Within DFT (LDA), NpAlGa [P6/mmm] (P6/mmm order with 20% unlike pairs) is found to have a net moment of 0.64 μB/atom.
Within DFT-PBEsol, Ba5V5O14 [P-3m1] (+1.5% biaxial strain in the (0001) plane) is found to have a net moment of 0.21 μB/atom.
Within HSE03, Fe2AgAl3 [P4/mmm] is found to have a net moment of 0.18 μB/atom.
Within LDA+U, Rb2MgMnF6 [P4/mmm] (+1.5% biaxial strain in the (001) plane) (remark: not the ground state) is found to have a net moment of 0.50 μB/atom.
Within DFT (LDA), Ti3NbO8 [Cmmm] is found to have a net moment of 0.05 μB/atom.
Within DFT (LDA), MnTe2 [C2/m] is found to have a net moment of 1.01 μB/atom.
LaMnIn5 [P4/mmm] (+0.5% biaxial strain in the (100) plane) was studied in DFT-r2SCAN, where its net moment equals 0.49 μB/atom.
Within r2SCAN+rVV10, Mg5CuNi2O8 [P4/mmm] (remark: doubtful) is found to have a net moment of 0.19 μB/atom.
Sc4TaNbCo6 [I4/mmm] was studied in DFT-r2SCAN, where its net moment equals 0.36 μB/atom.
TaMnIr6 [P4/mmm] (spins parallel) was studied in MGGAC, where its net moment equals 0.42 μB/atom.
RaCrS2 [P4/nmm] (+4.5% biaxial strain in the (001) plane, other dimensions held) was studied in DFT-r2SCAN, where its net moment equals 1.00 μB/atom.
Mn2GeBr6 [P-31c] was studied in revM06, where its net moment equals 1.11 μB/atom.